[VASP (PBE)] Si(111) surface with 2/3 ML P and 1/3 ML CF3 at a strain of +3% (remark: counted from the hydrogen-terminated face): induced surface stress Δσ_s = 2.71 N/m